GGA-PBEsol run on ZnHgMg2Se4 (I-42m, #121), (100) face, film 8.9 angstroms in thickness finished: specific surface energy = 0.80 J m⁻²
r²SCAN run on Al4Cu (R-3m, #166), (0001) face, film 11.1 angstroms in thickness finished: specific surface energy = 0.80 J m⁻²
GGA-PBEsol run on InAg2Au3 (P2/m, #10), (001) face, film 12.8 angstroms in thickness finished: specific surface energy = 0.88 J m⁻²
EAM (force field) run on Al2Ag2Co (R3m, #160), (11-20) face, film 4.2 angstroms in thickness finished: specific surface energy = 1.29 J m⁻²
r2SCAN+SOC run on Zn3Cd3S4Se2 (C2, #5), (100) face, film 18.1 angstroms in thickness (remark: doubtful: it includes the strain energy of another functional's geometry) finished: specific surface energy = 0.41 J m⁻²
GGA-PBEsol run on IrSbP (P21/c), (010) surface, 9.3 Å film finished: specific surface energy = 1.52 J m⁻²
GGA-PBEsol run on ZrHg3Se2Br6 (P21/c, #14), (001) face, film 13.5 angstroms in thickness finished: specific surface energy = 0.25 J m⁻²
LDA run on IrMo (P4/mmm, #123), (110) face, film 5.8 angstroms in thickness (remark: doubtful: it includes the strain energy of another functional's geometry) finished: specific surface energy = 3.74 J m⁻²
r²SCAN run on NiPdCo3 (Cmcm, #63), (001) face, film 4.0 angstroms in thickness finished: specific surface energy = 1.91 J m⁻²
r2SCAN+D3(BJ)-ATM run on NbCuO3 (P-1, #2), (010) face, film 9.0 angstroms in thickness finished: specific surface energy = 0.86 J m⁻²
r²SCAN run on NiCoFe2 (R3m, #160), (11-20) face, film 6.2 angstroms in thickness (remark: doubtful: the cells may differ in a second way, such as a distortion that only some of them made, so their differences needn't come from the stated change) finished: specific surface energy = 2.30 J m⁻²
SevenNet-l3i5 (machine-learned potential) run on PdPtCa2 (Fm-3m, #225), (110) face, film 9.7 angstroms in thickness finished: specific surface energy = 0.50 J m⁻²
r²SCAN run on Pd2CoTi3 (P4/mmm, #123), (110) face, film 7.9 angstroms in thickness (remark: doubtful) finished: specific surface energy = 1.80 J m⁻²
r²SCAN run on RuCoSrGe2 (I-4m2, #119), (100) face, film 4.1 angstroms in thickness finished: specific surface energy = 1.35 J m⁻²
HSE run on AlFe3Ge (R-3m, #166), (10-11) face, film 4.2 angstroms in thickness (remark: doubtful: it includes the strain energy of another functional's geometry) finished: specific surface energy = 1.71 J m⁻²
LDA run on BiInTe (Pnma, #62), (010) face, film 4.4 angstroms in thickness (remark: doubtful: it includes the strain energy of another functional's geometry) finished: specific surface energy = 0.47 J m⁻²